Ba2YTaF12 (C222) was studied in DFT (LDA), where its heat of formation equals -4.10 eV/atom.